Simulation summary

The etch step (*Si)(*SiH)2SiH + I(g) → (*Si)(*SiH)2Si• + HI(g) (I• taking H) on slab of Si(110) whose top-layer atoms are each capped with one H (1.25 nm² cell) was studied in r²SCAN+rVV10 (remark: without the halogen atom's spin-orbit coupling), where its zero-point energy term in the adsorption energy of the pre-reaction complex equals -0.05 eV and its zero-point energy correction to the reaction energy from separated reactants to separated products equals -0.07 eV.